With r²SCAN, we obtain for a Si vacancy near the interface of SiO2 on 4H-SiC(11-20) (3.8 Å into the 4H-SiC from interface 2, at a site bonded to 4 C, Fermi level at the VBM of 4H-SiC, against Si) (remark: one site in one model; the defect moves or rebonds away from this site; not checked against measurements) a ΔHf (q = +2) of 4.83 eV, a ΔHf (q = +1) of 5.71 eV and a ΔHf (q = 0) of 7.35 eV.
With transition-state theory with Eckart tunneling on ωB97M-V//ωB97X-D3(BJ), we obtain for the gas-phase silylation Pt(acac)2 + SiH4 → Pt(SiH3)(acac) + Hacac (Hacac: acetylacetone (enol), acac: acetylacetonate) (remark: not checked against measurements; a far lower saddle may exist) a log10 P_rxn (per collision, T = 100 °C, high-pressure limit) of -18.2, a log10 P_rxn (per collision, T = 200 °C, high-pressure limit) of -14.9, a log10 P_rxn (per collision, T = 300 °C, high-pressure limit) of -12.8 and a log10 P_rxn (per collision, T = 400 °C, high-pressure limit) of -11.3.
Calculations on an H atom (neighbours Ga at 1.83 Å (which has 4 O); nearest O at 2.64 and 2.74 Å; H at 0.908 Å) at an O vacancy holding two H (charge +1; as H2; the missing O was bonded to 1 In and 2 Ga; nearest metals Ga at 2.1 Å, In at 2.5 Å, Ga at 2.6 Å, Ga at 2.9 Å and Ga at 3.4 Å) in In-Ga-Zn oxide (amorphous, 1:4:1 metal atomic ratio) with LAK on r2SCAN geometries (remark: a learned potential made the glass; this form is never the stable one in HSE06) yield a Ns↑ − Ns↓ in the atom's PAW sphere of 0.031 electrons.
Calculations on V_O defect in the interface region of a-Al2O3 on a-InGaZnO4 (interface 2, depth 3.9 Å into a-InGaZnO4, CN(Ga) = 3, CN(Zn) = 1) with HISS (remark: one site in one model; one charge is only metastable; the glass itself may hold the carrier; not converged with the cell's size; an unsure charge correction; a lower structure may be missing; the same calculation in HSE06 missed its lab check) yield a trap energy ET − EV for the +2/+1 transition, with respect to the a-InGaZnO4 valence band of 4.46 eV and a trap energy ET − EV for the +2/0 transition, with respect to the a-InGaZnO4 valence band of 3.86 eV.
With r2SCAN+rVV10, we obtain for monoclinic (P21/c) HfO2 with Zn on 9.38% of the cation sites and compensating vacancies on 4.69% of the O sites (stress-free, one quasi-random Hf29Zn3O61 cell) (remark: not checked against measurements) a calculated bandgap energy (counting any defect levels) of 3.95 eV.
Calculations on WCl5 adsorbed on a full inhibitor layer of acetylacetone (enol) (bound by Hacac + NH2* → C5H7O2* + NH3; 3.4 per nm²) on amorphous Si3N4 with 4.3×10¹⁴ cm⁻² NH2 and 4.3×10¹⁴ cm⁻² NH (supercell area of 1.16 nm²) with transition-state theory on optB88-vdW//r2SCAN+rVV10 (remark: not checked against measurements; one patch of a glass that a learned potential made; the slab has a lower form; with estimated vibrations) yield an Arrhenius parameter Ea of molecular desorption at 400 °C of 1.75 eV, a log10(k_des/s⁻¹) for molecular desorption at 250 °C of 2.1, a log10(k_des/s⁻¹) for molecular desorption at 400 °C of 5.9 and a log10(k_des/s⁻¹) for molecular desorption at 550 °C of 8.2.
With LAK on r2SCAN geometries, we obtain for an O atom (bonded to 1 In, 1 Ga and 1 Zn; to 1 In, 1 Ga and 2 Zn without the defect; 2.65 Å from the defect) at interstitial H (charge -1; as H on metal; nearest metals Zn at 1.7 Å, Zn at 1.7 Å, Zn at 2.9 Å, Ga at 3.0 Å and Zn at 3.3 Å) in In-Ga-Zn oxide (amorphous, 1:3:6 metal atomic ratio) (remark: such values missed their lab check; a learned potential made the glass; usually not the lowest form at this charge; includes a lasting rearrangement of the glass) a nuclear quadrupole coupling constant C_Q of ¹⁷O of 4.27 MHz.
Calculations on a native titanium interstitial (Ti_i) in titanium silicide (TiSi2) [Fddd] (cell axes in order of increasing length a, b, c) with PBEsol + transition-state theory with r2SCAN vibrations (remark: the same calculation in r2SCAN missed its lab check on diffusion in compounds) yield a log10(D_defect,b / cm² s⁻¹) at 300 °C of -10.1.
Calculations on the reaction O-H* + Zr(NMe2)4 → O-Zr(NMe2)3* + HNMe2 (Zr(NMe2)4 = tetrakis(dimethylamido)zirconium) at a full inhibitor layer of (dimethylamino)trimethylsilane (bound by SiMe3(NMe2) + H* → SiC3H9* + C2H7N; 3.0 per nm²), less one molecule per cell, on hydroxylated m-ZrO2(-111) with 4.5 bridging OH/nm² (supercell area of 1.33 nm²) with r2SCAN+rVV10 (remark: an unconfirmed saddle) yield a r‡(H–N) for the reacting atoms of 1.81 Å, a r‡(Zr–O) for the reacting atoms of 2.21 Å, a r‡(O–H) for the reacting atoms of 0.99 Å and a r‡(Zr–N) for the reacting atoms of 2.51 Å.
With ωB97M-V//ωB97X-D3(BJ), we obtain for the gas-phase dissociation HfF4(PH3)⁺ (in loosely held pieces) → HfF3(PH3) + F⁺ (remark: not checked against measurements) a dissociation energy at 0 K of 14.64 eV.
Calculations on the gas-phase dissociative ionization e⁻ + TiCl3(NCO) → TiCl3 + NCO⁺ + 2 e⁻ with r2SCAN-D4//ωB97X-D3(BJ) (remark: not checked against measurements) yield a thermochemical threshold at 0 K of 15.95 eV.
With B2GP-PLYP-D3(BJ)//ωB97X-D3(BJ), we obtain for gaseous RuH2(CO)2 (name: dicarbonyldihydridoruthenium) (remark: not checked against measurements) a vertical ionisation energy (VIE) of 8.81 eV, an adiabatic ionization energy (rearranged cation) of 8.34 eV, a vertical EA of 0.89 eV, an EA_ad of 1.57 eV and a first VDE of the corresponding monoanion of 3.79 eV.
Calculations on an Li atom inserted into amorphous MgSiO3 (total charge +1, EF halfway between the band edges, sample mean over cells with the metal at each cell's lowest-energy site) with HSE06 on r2SCAN geometries (remark: not checked against measurements; a learned potential made the glass; the glass settled further in some cells) yield a solution energy relative to a free Li atom of -4.23 eV.
Calculations on the band of the Si-O stretch of OH bonded to Si (mixed with the motion of the slab's own bonds; the higher in wavenumber of 2 such; one mode per cell) at the reacting site after the step O-H* + Hf(MeCp)2Me(OMe) → O-Hf(MeCp)2(OMe)* + CH4 on α-cristobalite SiO2(101) slab bearing 4.9 single silanols (≡Si-OH) per square nanometer of surface (simulation cell of 1.6 nm²) with PBEsol (remark: such values missed their lab check in r2SCAN+rVV10; the product may have lower forms) yield a harmonic frequency of 1005 cm^-1.
Calculations on a single boron atom substituted into the copper lattice 3.7 Å beneath the (110) face with r2SCAN+rVV10 on rescaled rev-vdW-DF2 geometries (remark: the same calculation in rev-vdW-DF2 missed its lab check on pure metals; a whole plane shifted sideways, so it may depend on the slab's size) yield an energy change on replacing one copper atom with boron drawn from gaseous BH3 less 3/2 H2, the removed atom going to solid copper of 0.78 eV.
Calculations on an arsenic interstitial defect (As_i) in C [Fd-3m] (charge state +1, 2 unpaired electrons) with r²SCAN yield a minimum principal value of the onsite force-constant tensor Φii of the arsenic atom of 45.4 eV/Å², an intermediate principal on-site spring constant k_mid of arsenic of 56.4 eV/Å² and an on-site force constant of As along the stiffest direction of 63.2 eV/Å².
With r2SCAN+rVV10 with HSE06 band edges, we obtain for a silicon interstitial defect (Si_i) in wurtzite CdS (Δμi = 0 for all elements, relative to the elemental phases) (remark: a lower state may be missing; not checked against measurements) a defect formation energy E^f for a mid-gap Fermi level of 2.22 eV and a favoured charge state with the Fermi energy at the middle of the band gap of 2 e.
Calculations on the etch step (*Ge)(*GeH)(*Si)Si(OH) + H2O(g) + H2O(g) → (*GeH)(*Si)Si(OH)2 + *GeH + H2O(g) (H2O breaking the Si-Ge back bond, with a second H2O as the proton's relay) on Si0.5Ge0.5(100)-2×1 with one H saturating the dangling bond of each dimer atom (Si site, nearest neighbors before the step: O 1.66 Å, Si 2.36 Å, Ge 2.40 Å, Ge 2.47 Å, bond broken: 2.40 Å, cell area: 1.22 nm²) with r2SCAN+rVV10 (remark: not checked against measurements; one random arrangement of the alloy) yield a co-adsorption energy of the two reactant molecules (negative if bound) of -1.00 eV, an E_rxn (non-interacting products minus non-interacting reactants) of -0.22 eV, an energy of reaction for the most favourable site examined, with reactants and products at infinite separation of -0.28 eV, a relative energy of the adsorbed product state (separated reactants = 0) of -0.65 eV and a desorption energy of the gas-phase product of 0.43 eV.
Calculations on AlCl2 adsorbed on the Mo (110) facet with RPBE//rev-vdW-DF2 (remark: the same calculation in rev-vdW-DF2 missed its lab check; some starts fell apart, so it may be short-lived) yield a formation energy with Al(s), HCl(g) and H2(g) as reference states of -2.86 eV.
With HSE06, we obtain for an iridium dopant on a hafnium site (IrHf) in monoclinic HfO2 (spin state with total moment 0 μB for defect charge -1 and 1 μB for defect charge -2) (remark: a lower electronic state was found; one charge is never the lowest (negative U); one vibration describes it poorly; from an extrapolated curve; such values missed their lab check) a dimensionless Huang–Rhys coupling constant S for the defect relaxing in charge state -2 from its charge -1 geometry of 100.
With ωB97X-D3(BJ), we obtain for an intermediate of the gas-phase ligand exchange Ir(EtCp)(chd) + AlCl3 → Ir(chd)Cl + Al(EtCp)Cl2 (singlet, with both the old and the new bonds; chd: 1,3-cyclohexadiene) an Ir-C internuclear distance for the bond broken in going from reactants to products of 2.31 Å, a Mayer bond index of the Ir-C bond that the reaction cleaves of 0.86, an Al-Cl internuclear distance for the bond broken in going from reactants to products of 2.20 Å, a Mayer bond index of the Al-Cl bond that the reaction cleaves of 0.86, an Ir-Cl internuclear distance for the bond formed in going from reactants to products of 2.51 Å and a Mayer bond order of the new Ir–Cl bond made by the reaction of 0.34.
Calculations on the gas-phase dissociative ionization e⁻ + WCp2H2 → WCp2H + H⁺ + 2 e⁻ with PBE0-D3(BJ)//ωB97X-D3(BJ) (remark: not checked against measurements) yield a thermochemical threshold at 0 K of 16.65 eV.
Calculations on the gas-phase reaction [Al(NH2)3]2 → 2 Al(NH2)3 with ωB97M-V//PBE0-D3(BJ) (remark: not checked against measurements; a structure keeps a stray imaginary mode) yield an enthalpy of dissociation at 298 K of 210.9 kJ mol⁻¹, a Gibbs free energy change of the reaction at 298 K and 1 bar of 158 kJ mol⁻¹, a Gibbs free energy change of the reaction at 500 K and 1 bar of 121 kJ mol⁻¹ and a Gibbs free energy change of the reaction at 700 K and 1 bar of 85 kJ mol⁻¹.
With ωB97M-V//ωB97X-D3(BJ), we obtain for the gas-phase dissociative ionization e⁻ + GaCl2(OPh) → GaCl2⁺ + OPh + 2 e⁻ (remark: not checked against measurements) a thermochemical threshold at 0 K of 11.00 eV.
With scalar-relativistic Hartree-Fock, we obtain for an isolated pair of neutral He and Ba atoms (lowest electronic state found, relative to the separate atoms) (remark: not checked against measurements) an E_int at R = 0.8 Å of 72.19 eV, an E_int at R = 0.9 Å of 48.60 eV, an E_int at R = 1 Å of 33.86 eV, an E_int at R = 1.1 Å of 24.25 eV, an E_int at R = 1.2 Å of 17.65 eV and an E_int at R = 1.3 Å of 12.91 eV.
Calculations on the aqueous conversion of [Zn(HCO3)(OH)(H2O)3] (trigonal bipyramidal, singlet, ligand bound by 1 O, protonated at O) to [Zn(CO3)(H2O)3] (trigonal bipyramidal, singlet, ligand bound by 2 O) (balanced by liquid water; ligand, in any protonation state: carbonate) with r2SCAN-D4/SMD//B3LYP-D4 with no outer waters (remark: not checked against measurements) yield a change in standard Gibbs free energy at 25 °C of 6.0 kJ mol⁻¹.
With r2SCAN+rVV10, we obtain for m-ZrO2 (space group P21/c) with substitutional La at 3.12% and Y at 3.12% of cation sites plus charge-compensating vacancies at 1.56% of O sites (fully relaxed, single Zr30LaYO63 SQS) (remark: not checked against measurements) an average high-frequency dielectric constant ε∞ of 4.84.
Calculations on Hf-substituted In2O3 (Ia-3, 6.25% of the In sublattice, dopant concentration 1.9×10²¹ cm⁻³) (periodic supercell, dopant charge state q = 0, site next to 6 O, undoped r2SCAN cell parameters, site point group 2, SOC not included) with r²SCAN (remark: not checked against measurements; another form is close in energy, and other methods may prefer it) yield an EF − EC (undoped host with the same number of electrons in jellium) of 1.702 eV.
Calculations on the gas-phase dissociation TeMe(CF3) → Te(CF3) + CH3 with r2SCAN-D4//ωB97X-D3(BJ) (remark: not checked against measurements) yield an energy required to break the bond at T = 0 K of 2.16 eV.
Calculations on Si DB with Si_2O backbonding near the interface of HfO2/SiO2/Si(001) (0.5 Å into the Si from interface 4, the lower (001) face of Si against SiO2, total charge 0, reaction: Si-H + H2S → Si-SH + H2) with r²SCAN (remark: one path at one site in one model; not checked against measurements) yield an energy of the initial state with respect to a lone neutral passivated site and a free H2S molecule of -0.51 eV and an energy of the transition state with respect to a lone neutral passivated site and a free H2S molecule of 1.06 eV.
With HSE06 on r2SCAN geometries, we obtain for an H atom (neighbours Zn at 1.75 Å (which has 4 O); nearest O at 2.31 and 2.40 Å) with the most spin in its sphere at interstitial H (charge 0; as H on metal; nearest metals Zn at 1.7 Å, Ga at 2.8 Å, Ga at 2.8 Å, Zn at 3.0 Å and Zn at 3.1 Å) in amorphous In-Ga-Zn oxide (In:Ga:Zn = 1:3:2) (remark: a learned potential made the glass; the structure isn't a minimum in HSE06; this form is never the stable one in HSE06) a Fermi contact term of the ¹H hyperfine interaction of 1091 MHz, a principal hyperfine parameter Aii of ¹H (smallest in magnitude) of 1089 MHz, a ¹H hyperfine coupling tensor principal component (intermediate in magnitude) of 1090 MHz and a ¹H hyperfine interaction along the principal axis of strongest coupling of 1094 MHz.
Calculations on the aqueous half-reaction [VOCl2(OH)(H2O)2] + e⁻ ⇌ [VOCl2(OH)(H2O)]⁻ + H2O with ωB97M-V/C-PCM//B3LYP-D4 with no outer waters and a literature proton hydration energy (remark: the same calculation in ωB97M-V/SMD missed its lab check) yield a standard reduction potential vs. SHE of 1.39 V.